[DFT (r2SCAN)] o-HfO2 (space group Pca21), nearest-neighbor N_O–Ta_Hf pair: lowest energy found relative to the nearest pair (charge 0, 4.59 Å apart) = 0.40 eV
[DFT (r2SCAN)] monoclinic ZrO2, nearest-neighbor Al_Zr–N_O pair: lowest energy found relative to the nearest pair (charge -2, 3.88 Å apart) = -0.21 eV, lowest energy found relative to the nearest pair (charge -2, 4.05 Å apart) = -0.09 eV, lowest energy found relative to the nearest pair (charge -2, 4.27 Å apart) = -0.24 eV, lowest energy found relative to the nearest pair (charge -2, 4.4 Å apart) = -0.22 eV, lowest energy found relative to the nearest pair (charge -2, 4.47 Å apart) = -0.10 eV, lowest energy found relative to the nearest pair (charge -2, 4.52 Å apart) = -0.21 eV
[DFT (r2SCAN)] argutite (GeO2), nearest-neighbor Ga_Ge–Vac_O pair: lowest energy found relative to the nearest pair (charge +1, 3.35 Å apart) = 0.51 eV, lowest energy found relative to the nearest pair (charge +1, 3.45 Å apart) = 0.36 eV, lowest energy found relative to the nearest pair (charge +1, 3.93 Å apart) = 0.53 eV, lowest energy found relative to the nearest pair (charge +1, 4.33 Å apart) = 0.28 eV, lowest energy found relative to the nearest pair (charge +1, 4.41 Å apart) = 0.48 eV
[DFT (r2SCAN)] zincite (ZnO), nearest-neighbor N_O–N_O pair: lowest energy found relative to the nearest pair (charge -2, 4.56 Å apart) = -0.14 eV
[DFT (r2SCAN)] diamond cubic Si, nearest-neighbor Ga_Si–Sb_Si pair: lowest energy found relative to the nearest pair (charge 0, 3.85 Å apart) = 0.31 eV, lowest energy found relative to the nearest pair (charge 0, 4.52 Å apart) = 0.33 eV, lowest energy found relative to the nearest pair (charge 0, 5.45 Å apart) = 0.38 eV
[DFT (r2SCAN)] wurtzite GaN, nearest-neighbor Be_Ga–O_N pair: lowest energy found relative to the nearest pair (charge 0, 3.23 Å apart) = 0.40 eV, lowest energy found relative to the nearest pair (charge 0, 3.73 Å apart) = 0.47 eV, lowest energy found relative to the nearest pair (charge 0, 3.74 Å apart) = 0.47 eV, lowest energy found relative to the nearest pair (charge 0, 4.54 Å apart) = 0.51 eV
[DFT (r2SCAN)] 3C-SiC, nearest-neighbor B_Si–O_C pair: lowest energy found relative to the nearest pair (charge +1, 3.61 Å apart) = 1.63 eV
[DFT (r2SCAN)] anatase TiO2 (space group I41/amd), nearest-neighbor F_O–Vac_O pair: lowest energy found relative to the nearest pair (charge +3, 3.73 Å apart) = -0.05 eV, lowest energy found relative to the nearest pair (charge +3, 3.78 Å apart) = -0.06 eV, lowest energy found relative to the nearest pair (charge +3, 4.51 Å apart) = -0.07 eV
[DFT (r2SCAN)] zinc-blende GaAs (space group F-43m), nearest-neighbor In_Ga–Si_As pair: lowest energy found relative to the nearest pair (charge -1, 4.7 Å apart) = -0.10 eV
[DFT (r2SCAN)] zinc-blende SiGe, nearest-neighbor B_Si–C_Si pair, modeled as an ordered alloy (remark: B_Si–C_Si(-1) can rearrange into a lower defect): lowest energy found relative to the nearest pair (charge -1, 5.55 Å apart) = -0.09 eV
[DFT (r2SCAN)] wurtzite AlN (space group P63mc), Ca on Al's site next to a vacancy of Al (remark: Ca_Al–v_Al(-4) may not be converged; Ca_Al–v_Al can rearrange into a lower defect): lowest energy found relative to the nearest pair (charge -4, 4.37 Å apart) = 0.28 eV
[DFT (r2SCAN)] bixbyite In2O3 (space group Ia-3), F on O's site next to Ga on In's site: lowest energy found relative to the nearest pair (charge +1, 3.83 Å apart) = 0.28 eV, lowest energy found relative to the nearest pair (charge +1, 4.03 Å apart) = 0.30 eV, lowest energy found relative to the nearest pair (charge +1, 4.28 Å apart) = 0.29 eV, lowest energy found relative to the nearest pair (charge +1, 4.3 Å apart) = 0.26 eV, lowest energy found relative to the nearest pair (charge +1, 4.31 Å apart) = 0.30 eV, lowest energy found relative to the nearest pair (charge +1, 4.34 Å apart) = 0.28 eV
[DFT (r2SCAN)] 2H-MoS2 (space group P63/mmc), C on S's site next to F on S's site: lowest energy found relative to the nearest pair (charge -1, 4.44 Å apart) = 0.53 eV
[DFT (r2SCAN)] wurtzite BeO, nearest-neighbor Li_Be–Vac_Be pair (remark: Li_Be–v_Be can rearrange into a lower defect): lowest energy found relative to the nearest pair (charge -3, 3.8 Å apart) = -0.22 eV
[DFT (r2SCAN)] InGaZnO4 (space group P2/m), nearest-neighbor Li_Zn–Vac_In pair, modeled as an ordered alloy (remark: Li_Zn–v_In(-4) may not be converged; Li_Zn–v_In can rearrange into a lower defect): lowest energy found relative to the nearest pair (charge -4, 4.85 Å apart) = -0.32 eV, lowest energy found relative to the nearest pair (charge -4, 4.86 Å apart) = -0.36 eV
[DFT (r2SCAN)] alpha-Al2O3, nearest-neighbor Ge_Al–Ti_Al pair: lowest energy found relative to the nearest pair (charge +2, 3.85 Å apart) = -0.01 eV